compound; symmetry; theory; result
BaYMnO4; Pnma, #62; r²SCAN+U shifted to the HSE06 gap; "n (E ∥ a, λ = 589 nm) 2.25; refractive index for 589 nm light polarised parallel to the b-axis 1.86; n (E ∥ c, λ = 589 nm) 2.31"
Sr2CoPdO6; P-1; r²SCAN+U shifted to the HSE06 gap; "refractive index n at 43° from [100] (λ = 589 nm) 2.40; refractive index n at 14° from [010] (λ = 589 nm) 2.75; index of refraction at 589 nm almost perpendicular to the ab-plane 3.27"
C16H13NO3; P-1, #2; r²SCAN+rVV10 shifted to the HSE06 gap; "refractive index n at 28° from [010] (λ = 589 nm) 1.55; refractive index n at 29° from [100] (λ = 589 nm) 2.09; n (λ = 589 nm, E at 40° to c) 2.55"
C12H9BrClN3O3; Cc, #9; r²SCAN+rVV10 shifted to the HSE06 gap; "n (λ = 589 nm, E at 12° to c) 1.77; refractive index for 589 nm light polarised parallel to the b-axis 1.83; refractive index n at 41° from [100] (λ = 589 nm) 2.16"
bismuth selenide iodide; Pnma, #62; r²SCAN+rVV10 shifted to the HSE06 gap; "n (E ∥ a, λ = 589 nm) 3.40; refractive index for 589 nm light polarised parallel to the b-axis 3.92; n (E ∥ c, λ = 589 nm) 3.80"
C9H12INO3; P2_1, #4; r²SCAN+rVV10 shifted to the HSE06 gap; "n (λ = 589 nm, E at 33° to c) 1.76; refractive index for 589 nm light polarised parallel to the b-axis 1.81; refractive index n at 39° from [100] (λ = 589 nm) 1.82"
ordered Ga0.5Al0.5F2; C2/m, #12; r²SCAN+rVV10 shifted to the HSE06 gap; "n (λ = 589 nm, E at 12° to c) 1.65; refractive index n at 14° from [100] (λ = 589 nm) 1.71; refractive index for 589 nm light polarised parallel to the b-axis 1.74"
Pb2Cu3B4O11; P2/c, #13; r²SCAN shifted to the HSE06 gap; "n (λ = 589 nm, E at 11° to c) 1.88; refractive index for 589 nm light polarised parallel to the b-axis 1.93; refractive index n at 30° from [100] (λ = 589 nm) 1.99"